Simulation summary

TiMo3SSe7 [Pm, monoclinic] by r2SCAN+D3(BJ) → volume 20.4 Å³/atom
MgMnCu4Zn2 [P4/mmm, tetragonal], under biaxial strain of +3% in the (100) plane by PBEsol → volume 13.3 Å³/atom
Hf4InC2As [P-6m2, hexagonal] by LDA → volume 16.0 Å³/atom
Co2HfSi2 [I4/mmm, tetragonal], [110] axis strained uniaxially by +3% by PBEsol → volume 13.2 Å³/atom
RhPdP [P4/nmm, tetragonal] by r2SCAN+rVV10 → volume 14.3 Å³/atom
spinel zinc gallate, under biaxial strain of +1.5% in the (001) plane by HSE06 → volume 10.5 Å³/atom
TaWS5 [C2/c, monoclinic], under 1.5 GPa by r2SCAN → volume 21.1 Å³/atom
CoNi2Cu5 [C2/m] by MACE-MPA-0 (machine-learned potential) → volume 11.6 Å³/atom
Sr4Pd8Bi3Sb [Fmm2, orthorhombic] by PET-OMAD-S (machine-learned potential) → volume 23.6 Å³/atom
Y2Cu4Pb5 [I4/mmm] by PBEsol → volume 22.0 Å³/atom
ordered Mo3Sn0.5Ge0.5 [P4/mmm, tetragonal] by PET-MAD-S 1.6 (machine-learned potential) → volume 15.9 Å³/atom
ZnInPTe [R3m, rhombohedral] by r2SCAN → volume 27.1 Å³/atom